Computed values

- regular Si-Si bond site in the near-interface region of SiO<sub>2</sub> on (001)-oriented Si<sub>0.75</sub>Ge<sub>0.25</sub> pseudomorphically strained to Si, 1.6 Å into the Si0.75Ge0.25 from interface 1, total charge 0, reaction: Si-Si + HCl → Si-Cl + H-Si: r2SCAN+rVV10 (remark: one path at one site in one model; more than one step, with one saddle converged; not checked against measurements) forward energy barrier 1.37 eV, reverse reaction barrier 0.90 eV
- alpha-quartz SiO<sub>2</sub>, interstitial hydrogen atom complexed with aluminum incorporated on the silicon sublattice (H<sub>i</sub>–Al<sub>Si</sub>), charge 0, atom: O with 1 Si at 1.59 Å and 1 Al at 1.69 Å, 1.7 Å from the defect: DFT-r2SCAN O Bader charge q (ground state) -1.62 e, change in O Bader charge relative to the perfect crystal 0.00 e
- rutile SnO2 in P42/mnm, Al on Sn's site next to a vacancy of O, charge +1, atom: O with 1 Al at 1.77 Å and 2 Sn at 2.05 Å, 1.8 Å from the defect: DFT-r2SCAN O Bader charge q (ground state) -1.41 e, change in O Bader charge relative to the perfect crystal -0.12 e
- a-Si<sub>3</sub>N<sub>4</sub> with 4.3 NH<sub>2</sub>/nm² and 4.3 NH/nm², Cl atom (no bond to the surface; accepting 3 H bonds from N) of reacted HCl (split into Cl (with no bond to the surface) and H (on N)), 0.86 nm⁻² coverage: HSE06 ΔSCF on r2SCAN+rVV10 geometries (remark: not checked against measurements; one small patch, and a learned potential made the glass; the surface is metastable, as it has a lower form; other products may be lower) Cl 2p3/2 XPS chemical shift referenced to the Cl atom bonded to H in the free HCl molecule -6.60 eV
- bulk crystalline HfF<sub>4</sub> in C2/c, etch reaction HfF4(s) + CH3CN(g) → HfF4(CH3CN)(g): rev-vdW-DF2//r2SCAN+rVV10 (remark: only r2SCAN+rVV10 has a lab check's verdict) overall reaction energy per atom removed 1.23 eV
- short-circuited SrRuO<sub>3</sub>/PbTiO<sub>3</sub>/SrRuO<sub>3</sub> (001) capacitor with a tetragonal P4mm film and SrO-terminated electrodes, 17 cation planes thick, ending in TiO2, cubic perovskite SrRuO3 strained to fit the film, abrupt single-domain model, with Hf in place of all the outermost cations at its top interface, polarized toward the top interface: LDA on r2SCAN+rVV10 geometries (remark: not checked against measurements; sensitive to spin; a band edge is near the Fermi level in r2SCAN+rVV10, so carriers may spill into the film; sensitive to spin in the reference capacitor; carriers spilled into the film in r2SCAN+rVV10, so barriers and fields reflect a pinned band edge, not the interface in the reference capacitor) change in electron barrier height at the top interface relative to the stoichiometric interface 0.04 eV
- Langmuir–Hinshelwood step Al(N(CH<sub>3</sub>)<sub>2</sub>)* + H* → Al* + HN(CH<sub>3</sub>)<sub>2</sub>* on Al<sub>3</sub>Sc(111) (Al/Sc termination): harmonic transition-state theory on RPBE//rev-vdW-DF2 (remark: the saddle is only one stage's, and another may be higher; a lower path, on which other bonds change too, may exist; DFT didn't follow the whole path) log₁₀(k<sub>1</sub>/s⁻¹), forward step, per site with θ = 1 for each adsorbed reactant, T = 200 °C -4.9, log₁₀(k<sub>1</sub>/s⁻¹), forward step, per site with θ = 1 for each adsorbed reactant, T = 300 °C -1.8, log₁₀(k<sub>1</sub>/s⁻¹), forward step, per site with θ = 1 for each adsorbed reactant, T = 400 °C 0.4, log₁₀(k_−1/s⁻¹), reverse step, per site with θ = 1 for each reacting adsorbate, T = 300 °C 3.0
- reaction MoO2(acac)2(g) + 1/3 (CH3)2NNH2(g) → Mo(s) + 1/3 CH3NCH2(g) + 11/3 CH3CHO(g) + 1/3 HCN(g) + 7/3 CO(g), acac: acetylacetonate: ωB97M(2) with measured sublimation enthalpies (remark: the same calculation in ωB97M-V missed its lab check) reaction enthalpy ΔH at T = 298 K 4.48 eV
- bixbyite In<sub>2</sub>O<sub>3</sub> in Ia-3, #206, Va<sub>O</sub>-mediated C<sub>O</sub> diffusion, path: the lowest for long-range travel, charge 0: DFT-r2SCAN (remark: depends on the cell's size; a rival form or path lies close; not checked against measurements) E<sub>m</sub>(ΔV/V<sub>0</sub> = -1.5%, hydrostatic strain) 2.034 eV, E<sub>m</sub>(ΔV/V<sub>0</sub> = +1.5%, hydrostatic strain) 1.981 eV, activation energy for migration in the most favorable orientation, (001) biaxial strain of -2% 1.885 eV, activation energy for migration in the most favorable orientation, (001) biaxial strain of +2% 1.730 eV, lowest migration barrier over all orientations with uniaxial stress along [110] giving -1% strain 1.965 eV, lowest migration barrier over all orientations with uniaxial stress along [110] giving +1% strain 1.948 eV
- reaction AlI* → Al* + I* on Al-terminated γ-TiAl(110): rev-vdW-DF2 (remark: this method missed its lab check) transition-state energy relative to the adsorbed reactant 0.77 eV, apparent activation barrier, referenced to the gas-phase reactant -1.70 eV
- TiO<sub>2</sub> (anatase, 16 f.u. cell, 1 Zr in place of Ti), SG P-4m2, σ<sub>ij</sub> = 0: r2SCAN+rVV10 (remark: not checked against measurements) theoretical E<sub>gap</sub> 2.5 eV
- low-density a-InGaZnO<sub>4</sub> model with ρ = 5.24 g·cm⁻³, O vacancy (charge +1; the missing O was bonded to 2 Ga and 1 Zn; nearest metals Ga at 1.6 Å, Ga at 1.8 Å, Zn at 2.0 Å, Zn at 3.1 Å and Ga at 3.7 Å): HSE06 on r2SCAN geometries (remark: not checked against measurements; a learned potential made the glass; this form is never the stable one in HSE06) standard deviation σ of the entire In, Ga and H hyperfine pattern in ESR 44.0 mT, rms EPR linewidth ΔB<sub>rms</sub> (whole pattern, In, Ga and H hyperfine structure, top-contributing nucleus left out) 24.7 mT, PR_spin (fraction of cell, ≈170 atoms) 0.046
- intermediate in the gas-phase exchange of ligands between ScBr3 and AlCl3 to give ScBr2Cl and AlBrCl2, singlet, with both the reactant and the product bonds: ωB97X-D3(BJ) ΔS with respect to the free reactants at 298 K and 1 bar -155.5 J/(mol K), Hirshfeld fragment charge (first reactant) 0.05 e
- gas-phase reaction TeH(NEt2) → TeH(NHEt) + C2H4: ωB97M(2)//PBE0-D3(BJ) (remark: not checked against measurements) enthalpy change of the reaction at 298 K 79.7 kJ mol⁻¹
- polar orthorhombic (Pca21) Hf0.5Zr0.5O2 with La on 6.25% of the cation sites and compensating vacancies on 1.56% of the O sites, (111) film at +1% biaxial strain, one quasi-random Hf15Zr15La2O63 cell, single domain, axis 1 the long one and 3 along the polarization as counted from fluorite: DFT-PBEsol (remark: not checked against measurements) elastic stiffness constant C<sub>11</sub> 315 GPa, elastic stiffness constant C<sub>22</sub> 346 GPa, elastic stiffness constant C<sub>33</sub> 347 GPa, elastic stiffness constant C<sub>23</sub> 116 GPa, elastic stiffness constant C<sub>13</sub> 97 GPa, elastic stiffness constant C<sub>12</sub> 120 GPa
- gas-phase reaction GaH2(NCO) → GaH + HNCO: transition-state theory on ωB97M-V//PBE0-D3(BJ) (remark: not checked against measurements) log10 of the high-pressure-limit unimolecular rate constant k∞ in s⁻¹ at 200 °C -14.2, log10 of the high-pressure-limit unimolecular rate constant k∞ in s⁻¹ at 300 °C -9.3, log10 of the high-pressure-limit unimolecular rate constant k∞ in s⁻¹ at 400 °C -5.8
- atomic F adsorbed on Si(111), with one H on each top Si atom, adsorbate density 0.87 nm^-2: r2SCAN+rVV10 (remark: a bond of the surface opens) Bader net charge on the adsorbed molecule or its fragments -0.89 e, adsorption-induced change in vacuum level, ΔE<sub>vac</sub> 0.21 eV, adsorbate magnetic moment, Hirshfeld spin analysis, magnitude 0.02 μB
- non-crystalline In-Zn oxide of metal composition In:Zn = 2:1, In atom (neighbours O at 2.11, 2.14, 2.20, 2.21, 2.22 and 2.28 Å; nearest metal In at 3.17 Å), undefected host, quenched structure no. 2: DFT-r2SCAN (remark: not checked against measurements; a learned potential made the glass) initial-state ΔBE(In 1s) vs. the In mean in the defect-free film 0.04 eV
- RP-phase Sr<sub>4</sub>Ti<sub>3</sub>O<sub>10</sub>, (001) film at -1% biaxial strain, space group Cmce, the ideal Ruddlesden-Popper cell's axes a ≤ b, single domain at 0 K and fixed strain: r2SCAN+rVV10 with PBEsol's Born charges and ε∞ (remark: this method missed its lab check) out-of-plane ε<sub>r</sub> between E = −1 and +1 MV/cm 42.7, out-of-plane induced polarization at 1 MV/cm 3.69 μC/cm², dielectric energy storage density under a field of 1 MV/cm perpendicular to the film 1.84 J/cm³
- B2 TiRu, relaxed using the r2SCAN functional: DFT-HSE06 ballistic-limit conductance per cross-sectional area, current crossing the (001) plane 0.346 ×10¹⁵ S/m², ballistic-limit conductance per cross-sectional area, current crossing the (110) plane 0.341 ×10¹⁵ S/m², ballistic-limit conductance per cross-sectional area, current crossing the (111) plane 0.344 ×10¹⁵ S/m²
- gas-phase reaction SiH2I2 → SiHI2 + H: a collision-limit estimate on ωB97M(2)//PBE0-D3(BJ) (remark: not checked against measurements) upper bound on log10(k∞/s⁻¹) at 200 °C -23.3, upper bound on log10(k∞/s⁻¹) at 300 °C -16.2, upper bound on log10(k∞/s⁻¹) at 400 °C -11.2
- Al2 O3 in R-3c, #167, α-Al2O3 structure type, shear plane (01-12), shear direction [0-111], other σ<sub>ij</sub> = 0: DFT-r2SCAN small-strain shear modulus 193 GPa
- Mg-Ge co-doped wurtzite AlN with 25% Mg and 25% Ge on the cation sites, zero stress, single Al<sub>24</sub>Mg<sub>12</sub>Ge<sub>12</sub>N<sub>48</sub> SQS, monodomain state: DFT-HSE06 (remark: not checked against measurements) elastic stiffness constant C<sub>11</sub> 337 GPa, elastic stiffness constant C<sub>12</sub> 123 GPa, elastic stiffness constant C<sub>13</sub> 98 GPa, elastic stiffness constant C<sub>33</sub> 327 GPa, elastic stiffness constant C<sub>44</sub> 102 GPa
- reaction Ru(CF3C(O)CC(CF3)O)(hfac)* → Ru(hfac)* + CF3C(O)CC(CF3)O* on Ru(0001), hfac: hexafluoroacetylacetonate: r2SCAN+rVV10//rev-vdW-DF2 (remark: the same calculation in rev-vdW-DF2 missed its lab check; the barrier may be too low, as DFT didn't follow the whole path; DFT didn't follow the whole path) transition-state energy relative to the adsorbed reactant 1.09 eV